formula & symmetry & system & method & remark & result \\
\hline
Nb3W3Mo & Cm & Bi substituting for W (site 1 of 3), 1 in 12 & HSE & - & density of states within about 0.4 eV of the Fermi energy 0.540 states/eV per atom \\
Cl$_{8}$NbW & No. 5 & - & SCAN+rVV10 & - & density of states within about 0.4 eV of the Fermi energy 0.352 states/eV per atom \\
Pt$_{3}$Se$_{8}$Ti & No. 164 & neutral missing Se atom (V$_\text{Se}$) (site 3 of 4), 36-site supercell & r²SCAN+D3(BJ) & - & density of states within about 0.4 eV of the Fermi energy 0.289 states/eV per atom \\
YAl6 & P4/nbm & Zr substituting for Y, 1 in 4 & r²SCAN & - & density of states within about 0.4 eV of the Fermi energy 0.301 states/eV per atom \\
Al$_{2}$CaZn$_{2}$ & No. 129 & Sn replacing Zn (Sn$_\text{Zn}$) (5-fold site), 25% Sn doping & r²SCAN & - & density of states within about 0.4 eV of the Fermi energy 0.258 states/eV per atom \\
CaO$_{6}$Pb$_{2}$Pt & No. 65 & - & HSE & - & density of states within about 0.4 eV of the Fermi energy 0.078 states/eV per atom \\
antiperovskite AlCSm$_{3}$ & - & neutral missing Al atom (V$_\text{Al}$), 40-site supercell & HISS & - & density of states within about 0.4 eV of the Fermi energy 0.360 states/eV per atom; DOS spin polarization near E$_{F}$ 47.65 %; largest single-site spin moment (m$_{max}$) 5.009 μB \\
NbP$_{6}$Ta$_{4}$W & No. 44 & - & rev-vdW-DF2 & - & density of states within about 0.4 eV of the Fermi energy 0.241 states/eV per atom \\
HfMo$_{3}$Si$_{8}$Ti$_{4}$ & No. 25 & C replacing Si (C$_\text{Si}$) (site 2 of 4), 1 of 16 replaced & GGA-PBEsol & - & density of states within about 0.4 eV of the Fermi energy 0.600 states/eV per atom \\
AgCuSb & No. 129 & Pb replacing Sb (Pb$_\text{Sb}$), 1 of 8 replaced & r²SCAN & - & density of states within about 0.4 eV of the Fermi energy 0.308 states/eV per atom \\
Sb2AsS2 & C2/m & Al substituting for S (3-fold site), 12.5% Al & PBEsol+D3(BJ) & - & density of states within about 0.4 eV of the Fermi energy 0.234 states/eV per atom \\
A15 GeNb$_{3}$ & - & - & SCAN+rVV10 & - & density of states within about 0.4 eV of the Fermi energy 1.022 states/eV per atom \\
AsB$_{3}$NP & No. 8 & - & r²SCAN & - & density of states within about 0.4 eV of the Fermi energy 0.066 states/eV per atom \\
AlIrMo$_{5}$Ru & No. 25 & - & GGA-PBEsol & - & density of states within about 0.4 eV of the Fermi energy 0.620 states/eV per atom \\
CoFe$_{5}$MnNi & No. 71 & neutral H interstitial defect (H$_\text{i}$), 32-site supercell & GGA-PBEsol & - & density of states within about 0.4 eV of the Fermi energy 1.124 states/eV per atom; DOS spin polarization near E$_{F}$ -2.02 %; net spin magnetization integrated over the cell 64.05 μB; largest single-site spin moment (m$_{max}$) 2.469 μB \\
GeHgSe & No. 156 & Ga replacing Hg (Ga$_\text{Hg}$), 25% Ga doping & WC & - & density of states within about 0.4 eV of the Fermi energy 0.298 states/eV per atom \\
GeInPt$_{5}$ & No. 123 & - & r²SCAN+SOC & - & density of states within about 0.4 eV of the Fermi energy 0.439 states/eV per atom \\
Ag$_{2}$Al$_{9}$Ca$_{3}$ & No. 12 & Ge replacing Al (Ge$_\text{Al}$) (8-fold site), 1 of 18 replaced & r²SCAN+SOC & - & density of states within about 0.4 eV of the Fermi energy 0.304 states/eV per atom \\
Hf1 Nb1 O4 & P$\bar{4}$2$_1$m & - & HSE & doubtful: the run may have ended in a false, metastable or unconverged electronic or spin state & density of states within about 0.4 eV of the Fermi energy 0.367 states/eV per atom \\
BaGaNiPd & No. 160 & In replacing Pd (In$_\text{Pd}$), 1 of 8 replaced & HSE & - & density of states within about 0.4 eV of the Fermi energy 0.437 states/eV per atom \\
CrN$_{2}$W & No. 8 & Co replacing Cr (Co$_\text{Cr}$), 1 of 8 replaced & vdW-DF-cx & - & density of states within about 0.4 eV of the Fermi energy 0.424 states/eV per atom; DOS spin polarization near E$_{F}$ 5.10 %; net spin magnetization integrated over the cell 1.209 μB; largest single-site spin moment (m$_{max}$) 2.370 μB \\
CaIrO$_{8}$Ti$_{2}$ & No. 65 & neutral Ir on the Ti site (Ir$_\text{Ti}$), 24-site supercell & HSE & - & density of states within about 0.4 eV of the Fermi energy 0.251 states/eV per atom \\
AlB2-type B$_{2}$Yb & - & C replacing B (C$_\text{B}$), 1 of 36 replaced & HSE & - & density of states within about 0.4 eV of the Fermi energy 0.470 states/eV per atom \\
ScSe & No. 187 & - & GGA-PBEsol & - & density of states within about 0.4 eV of the Fermi energy 0.997 states/eV per atom \\